Calculated properties

| Compound | System | Functional | Remark | Harmonic vibrational wavenumber ν̃ [cm-1] |
|---|---|---|---|---|
| clean Si(001)-2×1 | gain peak (mostly the Si-H stretch of SiH bonded to three Si) in the infrared difference spectrum (after less before, reacting groups only, field normal to the surface, 20 cm-1 line width) of the step Si2H6(g) → Si2H5* + H* (at neighbouring atoms of two dimers in one row (bare Si and bare Ge)), 2.4 nm² cell | r2SCAN+rVV10 | the product may have lower forms | 2148 |